Simulation summary

crystal	space group	theory	magnetic moment [μB per atom]
In2V2O7	Pnma	r2SCAN+U	0.18